| crystal | space group | system | functional | result |
|---|---|---|---|---|
| Ir₆TiHfSc₄ | C2/m | (100)-plane biaxial strain: -0.5% | r²SCAN | longest distance from Sc to its first shell of neighbours 3.389 Å; strain normal to the (100) plane 0.436 % |
| Sc2InGaN4 | P2/m | +1.6% biaxial strain in the (001) plane | r²SCAN | longest distance from Sc to its first shell of neighbours 2.290 Å; strain normal to the (001) plane -0.713 % |
| Al₃ScN₄ | Amm2 | (010)-plane biaxial strain: +1% | r²SCAN | longest distance from Sc to its first shell of neighbours 2.067 Å; strain normal to the (010) plane -0.650 % |
| CrB-type ScSi | - | at 2.5 GPa | r²SCAN | longest distance from Sc to its first shell of neighbours 2.932 Å; change in volume -2.209 % |
| Sc₄As₃S | Cmmm | (001)-plane biaxial strain: +2% | r²SCAN | longest distance from Sc to its first shell of neighbours 2.769 Å; strain normal to the (001) plane -1.136 % |
| ScYN₂ | Pmmn | - | r²SCAN | longest distance from Sc to its first shell of neighbours 2.368 Å |
| Ag₃ScAs₂O₈ | C2/m | [010] axis strained uniaxially by +1% | r²SCAN | longest distance from Sc to its first shell of neighbours 2.121 Å; mean transverse strain -0.261 % |